Crystal  Space group  System  Theory  Remark  Result
HfZrO4  Pc  Cu on Hf's site, polar orthorhombic phase, Hf and Zr in alternate (001) planes, charge 0, spin 3/2, about C1 symmetry  PBEsol on HSE06 geometries  a lower, rearranged state exists  total spin-up minus spin-down population of the Cu atoms 0.89 electrons; total spin-up minus spin-down population of the Hf atoms 0.00 electrons; total spin-up minus spin-down population of the O atoms 2.11 electrons; total spin-up minus spin-down population of the Zr atoms 0.00 electrons
anatase TiO2  I41/amd  Cu on Ti's site, charge -2, spin 1/2, about C2v symmetry  HSE06 hybrid DFT  -  total spin-up minus spin-down population of the Cu atoms 0.79 electrons; total spin-up minus spin-down population of the O atoms 0.18 electrons; total spin-up minus spin-down population of the Ti atoms 0.04 electrons
α-quartz SiO2  P3221  Cu on Si's site, charge 0, spin 3/2, about C2 symmetry  HSE06 hybrid DFT  -  total spin-up minus spin-down population of the Cu atoms 1.17 electrons; total spin-up minus spin-down population of the O atoms 1.81 electrons; total spin-up minus spin-down population of the Si atoms 0.02 electrons
ZnO  -  Cu-for-Zn substitution, q = 0, S = 1/2, approximate Cs symmetry  HSE06 hybrid DFT  its structure isn't quite that of the measured centre  total spin-up minus spin-down population of the Cu atoms 0.81 electrons; total spin-up minus spin-down population of the O atoms 0.18 electrons; total spin-up minus spin-down population of the Zn atoms 0.01 electrons
diamond cubic Si  Fd-3m  Cu on Si's site, charge +1, spin 1, about C3v symmetry  DD-PBE0 on HSE06 geometries  the ground state is unsure  total spin-up minus spin-down population of the Cu atoms 0.33 electrons; total spin-up minus spin-down population of the Si atoms 1.67 electrons
monoclinic HfO2  #14  Cu-for-Hf substitution, defect charge -2, electron spin 1/2, point symmetry ~C1  DD-PBE0 on HSE06 geometries  -  total spin-up minus spin-down population of the Cu atoms 0.73 electrons; total spin-up minus spin-down population of the Hf atoms 0.01 electrons; total spin-up minus spin-down population of the O atoms 0.26 electrons
Si2N2O  #36  Cu-for-Si substitution, +1 charge state, S = 2, near-C1 symmetry  DD-PBE0 on HSE06 geometries  -  total spin-up minus spin-down population of the Cu atoms 0.89 electrons; total spin-up minus spin-down population of the N atoms 2.76 electrons; total spin-up minus spin-down population of the O atoms 0.32 electrons; total spin-up minus spin-down population of the Si atoms 0.03 electrons
monoclinic Ga2O3  -  Cu-for-Ga substitution, S = 3/2 center of charge +1 and roughly Cs symmetry, on the Ga site coordinated by 6 O at 2.00 Å on average  DD-PBE0 on HSE06 geometries  -  total spin-up minus spin-down population of the Cu atoms 1.09 electrons; total spin-up minus spin-down population of the Ga atoms -0.02 electrons; total spin-up minus spin-down population of the O atoms 1.93 electrons